First-principles data

Crystal; Case; Theory; Remark; Result
BCl3/W(110); -; rev-vdW-DF2; -; "shortest Cl–W bond length between adsorbate and surface 2.55 Å; shortest B–W bond length between adsorbate and surface 2.38 Å; internal Cl-B bond length of the adsorbate 1.89 Å"
AlCl3 adsorbed on bare tetragonal W2N(001), of the β-Mo2N type; coverage 0.68 per nm², intact; rev-vdW-DF2; "the surface is metastable, as it has a lower form; at best metastable, as a reacted form is lower in r2SCAN+rVV10"; shortest bond from adsorbate Cl to surface W 2.49 Å
SiCl4 adsorbate on a bare m-WO3(001) slab; adsorbed without dissociation, 0.92/nm²; r2SCAN+rVV10; -; "shortest bond from adsorbate Cl to surface W 3.09 Å; largest-magnitude change in Si-Cl bond length on adsorption (signed) 0.025 Å"